MgZnO2 in Pmc21, interstitial F, an ordered alloy | HSE06 hybrid DFT | nearest-neighbour F–Mg distance, charge state -1 1.97 Å
MgZn7Se8 in F-43m, F substitutional on Se (F_Se), ordered alloy, 16e Wyckoff site, mixed Zn3Mg1 coordination shell, average bond length 2.47 Å | HSE06 hybrid DFT | nearest-neighbour F–Mg distance, charge state +1 1.89 Å | off-center distance of the F dopant, charge state +1 0.64 Å | nearest-neighbour F–Mg distance, charge state -1 1.86 Å | off-center distance of the F dopant, charge state -1 1.32 Å